Simulation summary

Calculations on an unsupported (101) nanosheet comprising 8 cationic layers of orthorhombic Pca21-HfO<sub>2</sub> (polar axis: c, surface substitution: O by NH, 3 per face, cell area: 36 Å²) with r²SCAN+rVV10 (remark: not checked against measurements; it may have no barrier to the lower form; sensitive to the arrangement of H; only metastable; the k-mesh can miss a band edge) yield an ionisation potential at the positive polar surface of 3.64 eV, an IP on the negative side of the polarization of 5.49 eV, a P+ surface electron affinity of 1.01 eV, an EA of the negatively polarized surface of 2.86 eV and a calculated band gap E<sub>g</sub> (counting any surface states) of 2.64 eV.
With r²SCAN+rVV10, we obtain for an unsupported (110) nanosheet comprising 7 cationic layers of orthorhombic Pca21-ZrO<sub>2</sub> (without surface passivation, polar axis along [001]) (remark: the same calculation in HSE06 missed its lab check; the k-mesh can miss a band edge) an IP (bulk VBM, higher-vacuum-level side) of 6.25 eV and a depth of the bulk valence band maximum below the lower of the two surface vacuum levels of 6.11 eV.
Calculations on a free-standing (101) film of 8 cation layers cut from tetragonal (P42/nmc) Hf0.5Zr0.5O2 (indexed on a 3.6 × 3.6 × 5.2 Å cell, Hf and Zr in alternate planes, with 4 × (O replaced by 2 F) on each face per 45 Å² cell) with one-shot HSE06 on r²SCAN+rVV10 orbitals and geometries (remark: not checked against measurements; the film left that phase as it relaxed, and what it became depends on the search; the k-mesh can miss a band edge) yield an ionization energy (IE) on the side with the higher vacuum energy of 9.39 eV, an IP (surface with the lower vacuum level) of 9.04 eV, an E<sub>EA</sub> on the high-vacuum-level side of the film of 4.28 eV, an electron affinity (EA) on the lower-vacuum-level side of 3.93 eV and a calculated band gap E<sub>g</sub> (counting any surface states) of 5.11 eV.